compound	space group	system	theory	remark	energy of formation [eV/atom]
PtS$_3$Se$_7$Sn$_4$	#8	isolated sheet, 1 layer	r2SCAN+rVV10	-	-0.41
NbSe5	Cmcm	-	HSE06+D3(BJ)	doubtful: it includes the strain energy of another functional's geometry	-0.43
Mn3B2	P4/mbm	-	r2SCAN	doubtful: it includes the strain energy of another functional's geometry	-0.28
BrCdClFK	#6	-	PBEsol	-	-1.77
AgCuS$_2$SeSn	#4	-	LDA	doubtful: it includes the strain energy of another functional's geometry	-0.29
HfNbTa	#156	-	r2SCAN+SOC	doubtful: it includes the strain energy of another functional's geometry	0.06
Au$_{13}$Cu$_2$	#2	-	WC	doubtful: it includes the strain energy of another functional's geometry	0.00
Co$_2$Hf$_2$Zn	#71	-	PET-OMat-S (machine-learned potential)	-	-0.38
HfSn$_3$Ti$_3$Zr$_2$	#38	-	MACE-MPA-0 (machine-learned potential)	-	-0.40
CdHgSe$_3$Zn	#8	-	PBEsol	-	-0.47
B4P3N	Imm2	-	r2SCAN+rVV10	-	-0.23
Hf6B3N2	C2/m	-	r2SCAN	-	-1.12
In$_3$Ir$_2$RhZr$_3$	#189	-	PET-MAD-S 1.6 (machine-learned potential)	-	-0.75
AsOsZr	#189	-	HSE06	doubtful: it includes the strain energy of another functional's geometry	-0.82
CaGa4O7	C2/c	-	r2SCAN+rVV10	doubtful: it includes the strain energy of another functional's geometry	-2.36
PdNiIn3	P-3m1	-	r2SCAN+rVV10	-	-0.38
GaInY$_2$Zn$_8$	#71	-	PET-OMAD-S (machine-learned potential)	-	-0.31
Al$_3$NiRh$_2$	#123	-	r2SCAN	-	-0.99
GeTe$_2$Y$_3$	#12	-	HSE06	doubtful: it includes the strain energy of another functional's geometry	-1.51
Al$_5$CoPd$_4$	#123	-	MACE-MPA-0 (machine-learned potential)	-	-0.81
Sc$_2$SnZn$_2$	#127	-	HSE06	doubtful: it includes the strain energy of another functional's geometry	-0.49
CsKLaBiSe4	P2/m	-	WC	-	-1.27
BeS$_2$Zn	#31	-	PBEsol	-	-0.95
AlIr$_2$TiY	#119	-	LDA	doubtful: it includes the strain energy of another functional's geometry	-0.85